Calculated properties

r²SCAN predicts that an In atom (neighbours O at 2.01, 2.06, 2.07 and 2.13 Å; nearest metal In at 3.18 Å; 3.41 Å from the defect) at an O vacancy (charge +1; the missing O was bonded to 1 In, 1 Ga and 1 Zn; nearest metals In at 2.3 Å, Zn at 2.3 Å, Ga at 2.6 Å, Zn at 3.2 Å and Zn at 3.4 Å) in a-InGaZnO₄ (low density, 5.53 g/cc) (remark: not checked against measurements; a learned potential made the glass; it may ionize in a larger cell; this method's Ga and In couplings were 30 to 70% too small in two measured radicals; the isotropic part lacks core polarization) has an isotropic ¹¹⁵In hyperfine coupling of 139 MHz, a principal ¹¹⁵In hyperfine value (smallest in size) of 137 MHz, a principal ¹¹⁵In hyperfine value (middle in size) of 138 MHz and a principal ¹¹⁵In hyperfine value (largest in size) of 142 MHz.

HSE gives a near-interface Ga dangling bond with three N back-bonds at SiO₂ on both polar faces of Al₀.₂₅Ga₀.₇₅N (0.6 Å into the Al0.25Ga0.75N from interface 1, the metal face, (0001), of Al0.25Ga0.75N against SiO2, total charge 0, reaction: Ga• + H2O → Ga-OH + H) (remark: one path at one site in one model; the released atom ends up bonded, not free; an end point may not be fully relaxed; may include a change elsewhere in the stack; the end is hardly a minimum; the products have a lower arrangement; not checked against measurements) an energy of the final state relative to the neutral dangling bond alone and H2O in the gas of 0.48 eV.

ωB97M-V/C-PCM//B3LYP-D4 predicts that the aqueous cleavage of the Ge-H bond of Ge(SiH3)3-H (a cluster model of SiGe) by F⁻ (3 further explicit waters, etchant at 1 mol/L, direct path with no adduct) (remark: this method missed its lab check; a lower path may exist; ωB97M-V's barriers for Ge and SiGe are far above those from measured etch rates) has a Gibbs energy barrier at 25 °C (largest rise from the reactants or any minimum reached first) of 182.8 kJ/mol and a log10 of the Eyring rate per bond in s⁻¹ (25 °C, 1 mol/L of etchant) of -19.2.

optB88-vdW//r²SCAN+rVV10 predicts that the reaction HfCp(NMe2)3 → C11H22HfN3* + H* (by C-H scission; HfCp(NMe2)3 = (cyclopentadienyl)tris(dimethylamido)hafnium) at a full inhibitor layer of iodoethane (bound by EtI → C2H5* + I*; 2.7 per nm²) on bare Cu(111) surface (1.48 nm² supercell) (remark: not checked against measurements; an unconfirmed saddle; the inhibitors move aside, over an unknown barrier) has a transition-state energy (relative to the separated reactants) of -0.06 eV, an activation barrier (from the adsorbed state) of 0.90 eV and a shift of the transition-state energy by the inhibitor (inhibited less uninhibited surface, each at its best site) of 0.48 eV.

DD-PBE0 on HSE06 geometries gives Fe on Hf's site in HfZrO4 (space group Pc) (polar orthorhombic phase, Hf and Zr in alternate (001) planes, charge +2, spin 2, about C1 symmetry, nucleus: O with 1 Fe at 1.85 Å, 2 Zr at 2.19 to 2.65 Å and 1 Hf at 2.35 Å, 1.85 Å from the atom with the most spin) (remark: a lower, rearranged state exists; the ground state is unsure) an isotropic ¹⁷O hyperfine coupling a of -3.04 MHz, an axial ¹⁷O hyperfine coupling b (A∥ = a + 2b) of 5.22 MHz, a quadrupole coupling eQVzz/h of ¹⁷O of -6.65 MHz and a net spin on the atom (in its Voronoi cell) of 0.028 electrons.

harmonic transition-state theory on r²SCAN+rVV10//rev-vdW-DF2 predicts that SiCl(CH₃)₂(ads) → Si(CH₃)₂(ads) + Cl(ads) on the Co(0001) surface (remark: the same calculation in rev-vdW-DF2 missed its lab check on barriers) has a log10 of the forward rate constant in s⁻¹ (200 °C) of 12.6, a log10 of the forward rate constant in s⁻¹ (300 °C) of 12.6, a log10 of the forward rate constant in s⁻¹ (400 °C) of 12.5 and a log10 of the backward rate constant in s⁻¹ (300 °C, per site at unit coverages) of 7.7.

transition-state theory on ωB97M-V//r²SCAN+rVV10 gives the reaction O-Si(nPr)(OMe)2* + H2O → O-Si(OH)(OMe)2* + C3H8 (co-reactant's ligand exchange; following O-H* + Si(nPr)(OMe)3 → O-Si(nPr)(OMe)2* + MeOH; the grafted Si is bonded to one O of the surface) on hydroxylated α-cristobalite SiO₂(101) with 4.9 single silanols per nm² (1.63 nm² surface cell) (remark: r2SCAN+rVV10 missed its lab check on barriers; a higher saddle may lie on the way) a log10 of the rate constant of crossing the barrier in s⁻¹ (from the adsorbed state, 300 °C) of -8.3 and a log10 of the rate constant of crossing the barrier in s⁻¹ (from the adsorbed state, 400 °C) of -5.2.

r²SCAN + Boltzmann transport with a constant mean free path gives Ga₂Zr (space group Cmmm) (geometry optimized at the r²SCAN level, axis convention a < c < b) (remark: this method missed its lab check) an apparent carrier density from the size of the mean Hall coefficient at 295 K of 1.54 ×10²² cm⁻³ and a Hall mobility at 295 K per nm of mean free path of 2.22 cm²/(V s).

r²SCAN-D4//ωB97X-D3(BJ) predicts that the gas-phase dissociative ionization e⁻ + SbH2(NHMe) → SbH(NHMe)⁺ + H + 2 e⁻ (remark: not checked against measurements) has a thermochemical threshold energy at 0 K of 9.58 eV.

HSE06 on r²SCAN geometries predicts that 4H-SiC:As (P63mc, [As] = 1.3×10²¹ cm⁻³, 2.78% of Si sites) (periodic supercell, dopant charge state q = 0, k site next to 4 C, undoped r2SCAN cell parameters, site point group 3m, SOC not included) (remark: this method missed its lab check; another form is close in energy, and other methods may prefer it) has a calculated change in the band gap on doping (between the host-like band edges) of -0.050 eV.

HSE06 on r²SCAN geometries predicts that an O atom (bonded to 1 In and 3 Zn; 2.99 Å from the defect) at an O vacancy (charge 0; the missing O was bonded to 2 In and 2 Zn; nearest metals Zn at 2.1 Å, In at 2.3 Å, Zn at 2.3 Å, In at 2.5 Å and Zn at 2.9 Å) in amorphous In-Ga-Zn oxide (In:Ga:Zn = 5:1:6) (remark: such values missed their lab check; a learned potential made the glass; it may ionize in a larger cell; the sign means little, as η is near 1) has a quadrupole coupling C_Q of ¹⁷O of -2.39 MHz.

rev-vdW-DF2 predicts that the band of the Si-H stretch of SiH bonded to Ge and two Si (one mode per cell) at the reacting site after the step SiH4(g) → SiH3* + H* (at the two atoms of one dimer (bare Si and bare Si)) on clean Si0.75Ge0.25(001)-2×1 (cell area 2.4 nm²) (remark: the product may have lower forms) has a mean length of the stretching bonds of 1.507 Å.